First-principles data

| crystal | symmetry | method | remark | HSE06 frequency of the strongest IR mode [cm^-1] |
|---|---|---|---|---|
| CuMg2V2O8 | P21/c | HSE06 | with a line 87% as strong at 661 cm⁻¹ | 825 |